Calculated properties

transition-state theory on ωB97M-V//r2SCAN+rVV10 gives H2 adsorbed on a full inhibitor layer of butyltrihydroxysilane (bound by Si(nBu)(OH)3 + OH* → SiC4H11O3* + H2O; 3.6 per nm²) on amorphous Al<sub>2</sub>O<sub>3</sub> film surface with an areal OH density of 7.2/nm² (1.11 nm² cell) (remark: r2SCAN+rVV10 missed its lab check on layers' densities and losses; one patch of a glass that a learned potential made; the slab has a lower form) a common logarithm of k<sub>des</sub> in s⁻¹ for the molecularly adsorbed species leaving intact at 150 °C of 12.7, a common logarithm of k<sub>des</sub> in s⁻¹ for the molecularly adsorbed species leaving intact at 250 °C of 12.6, a common logarithm of k<sub>des</sub> in s⁻¹ for the molecularly adsorbed species leaving intact at 350 °C of 12.5 and a common logarithm of k<sub>des</sub> in s⁻¹ for the molecularly adsorbed species leaving intact at 450 °C of 12.4.